Computed values

compound	system	theory	remark	substrate work function before coating [eV]
adsorbate-free Ta(110) surface	ordered monolayer of the carboxylic acid C13H23F3O2 (R-COOH → RCOO* + ½ H2, R = 12,12,12-trifluorododecyl), packing density 3.26 molecules/nm², 1 per supercell	optB88-vdW on rev-vdW-DF2 geometries	not checked against measurements; noisy by about 0.05 eV	4.98